First-principles data

| Formula | Space group | Case | Theory | Change in distance of the outermost N atoms from the slab midplane on relaxation [Å] | Change in distance of the outermost Si atoms from the slab midplane on relaxation [Å] | Change in distance of the outermost Be atoms from the slab midplane on relaxation [Å] |
|---|---|---|---|---|---|---|
| orthorhombic BeSiN2 | Pna21 | (010) surface, ending in BeSiN2 over BeSiN2 | r2SCAN | -0.02 | -0.24 | -0.19 |